DFT results

compound	case	method	remark	log10(rate on oxidised Cu / rate on SiO₂) at 150 °C	log10(rate on oxidised Cu / rate on SiO₂) at 250 °C	log10(rate on oxidised Cu / rate on SiO₂) at 350 °C
Cu₂O(100) model of Cu native oxide with 5.6 bridging OH nm⁻² compared with amorphous SiO₂ with 4.1 OH nm⁻²	initial uptake of isopropoxodimethylaluminium with no inhibitor, at 10 Pa precursor	transition-state theory on rev-vdW-DF2//r²SCAN+rVV10 (no better than guessing on published processes)	this method missed its lab check on sticking probabilities; first steps on ideal surfaces, not a film's selectivity; one patch of a glass that a learned potential made; the reference surface relaxed to a lower form; the slab has a lower form; this approach missed its lab check on selectivity; uptake on SiO2 may be too high	0.0	0.0	0.0